Simulation summary

titanium trialuminide (TiAl3) (space group I4/mmm, #139), P interstitial defect (P_i), most stable site, P next to 5 Al and 4 Ti, host Al displaced off the lattice sites by r²SCAN → ħω_min of the three P normal modes (frozen host) 37 meV, intermediate ħω of the three localized P modes in a rigid host lattice 37 meV, highest vibrational mode energy ħω of P (host atoms fixed) 44 meV